DFT results

We ran DFT (r2SCAN) on Pt4Y4Sr in C2/m, monoclinic and found that its average distance between Y and its 4 nearest neighbours is 2.931 Å and its average distance between Sr and its 4 nearest neighbours is 3.179 Å.

We ran DFT (r2SCAN) on Pt4YSr4 in C2/m, monoclinic and found that its average distance between Y and its 4 nearest neighbours is 2.854 Å and its average distance between Sr and its 4 nearest neighbours is 3.157 Å.